DFT results

Formula & System & Method & Calculated density [g/cm³] & Unique-axis length [Å] \\
\hline
solid Sm(hfac)3(C3H4N2)2 (C3H4N2 has SMILES c1cn[nH]c1) & crystalline molecular solid, P21/c symmetry, primitive-cell Z = 4 & rev-vdW-DF2 & 2.032 & 22.132 \\